Computed values

crystal & system & theory & remark & avg. tail tilt vs. surface normal [°] \\
\hline
unmodified HfO$_{2}$(001) in the monoclinic phase & ordered monolayer of the phosphonic acid C6H7O3P (R-PO(OH)2 → RPO3H* + H*, R = phenyl, H* on a surface anion), coverage 3.79 molecules nm⁻², 2 per surface cell & rev-vdW-DF2 & this kind of calculation missed its lab check; such tilts were far too large; includes a rearrangement of the surface & 38.5 \\
Si(111):H (1 H per topmost Si) & ordered monolayer of the alkene C14H25F3 (Si-H* + R-CH=CH2 → Si-CH2CH2R*, R = 12,12,12-trifluorododecyl), coverage 3.91 molecules nm⁻², 2 per surface cell & rev-vdW-DF2 & this kind of calculation missed its lab check; such tilts were far too large & 47.5 \\
clean Cu(100) single-crystal surface & ordered monolayer of the thiol C12H23F3S (R-SH → RS* + ½ H2, R = 12,12,12-trifluorododecyl), coverage 4.51 molecules nm⁻², 2 per surface cell & rev-vdW-DF2 & this kind of calculation missed its lab check; without the metal adatoms that real thiolates bind; such tilts were far too large & 35 \\
bare monoclinic WO3(001) & ordered monolayer of the thiol C11H24OS (R-SH → RS* + H*, R = 11-hydroxyundecyl, H* on a surface anion), 3.69 molecules per nm², 2 per cell & rev-vdW-DF2 & this kind of calculation missed its lab check; such tilts were far too large; protons moved, so the layer isn't quite the equation's product & 49 \\
adsorbate-free anatase TiO$_{2}$(101) & ordered monolayer of the carboxylic acid C11H5F17O2 (R-COOH → RCOO* + H*, R = 1H,1H,2H,2H-perfluorodecyl, H* on a surface anion), coverage 2.07 molecules nm⁻², 2 per surface cell & rev-vdW-DF2 & this kind of calculation missed its lab check; such tilts were far too large & 61 \\
α-Al$_{2}$O$_{3}$(0001) (hydroxylated, 15.3 μ-OH/nm²) & ordered monolayer of the aminosilane C8H21NSi (O-H* + R-SiMe2(NMe2) → O-SiMe2R* + HNMe2, R = butyl), coverage 3.41 molecules nm⁻², 2 per surface cell & rev-vdW-DF2 & this kind of calculation missed its lab check; such tilts were far too large & 24 \\
hydroxylated α-cristobalite SiO$_{2}$(101) with 4.9 OH/nm² as single silanols & ordered monolayer of the silanetriol C12H25F3O3Si (O-H* + R-Si(OH)3 → O-Si(OH)2R* + H2O, R = 12,12,12-trifluorododecyl), coverage 4.9 molecules nm⁻², 2 per surface cell & rev-vdW-DF2 & this kind of calculation missed its lab check; such tilts were far too large; the silanes aren't cross-linked & 29.5 \\
bare TiN(100) surface & ordered monolayer of the phosphonic acid C10H6F17O3P (R-PO(OH)2 → RPO3* + H2, R = 1H,1H,2H,2H-perfluorodecyl), coverage 3.74 molecules nm⁻², 2 per surface cell & rev-vdW-DF2 & this kind of calculation missed its lab check; such tilts were far too large & 25 \\